DFT results

r²SCAN run on monoclinic Li2Cd2O3 (C2/m, no. 12) finished: electron effective mass = 0.32 m_e
r2SCAN+rVV10 run on triclinic C10H13Cl2N3O4 (P-1, no. 2) finished: electron effective mass = 8.00 m_e
r²SCAN run on BaTb2O4 (Pnma) finished: electron effective mass = 0.66 m_e
r2SCAN+rVV10 run on monoclinic BaZnSn2S6 (C2/c, no. 15) finished: electron effective mass = 0.42 m_e
r2SCAN+rVV10 run on orthorhombic RbTlPdCl4 (Pmmm, no. 47) finished: electron effective mass = 1.10 m_e
r2SCAN+rVV10 run on monoclinic C9H6CoN6O2 (C2/m, no. 12) finished: electron effective mass = 30.00 m_e
r²SCAN run on cubic CuInCr4Se8 (F-43m, no. 216) finished: electron effective mass = 0.14 m_e
r²SCAN run on tetragonal Nd4Re2O11 (P42/n, no. 86) finished: electron effective mass = 17.00 m_e